DFT results

Task: estimate the r2SCAN+rVV10 result for atomic F adsorbed on Cu(100), with half a layer of Cl in fourfold hollows (c(2×2)) (adsorbate surface density 0.99 × 10¹⁸ m⁻²).
Answer: shortest bond from adsorbate F to surface Cu 2.10 Å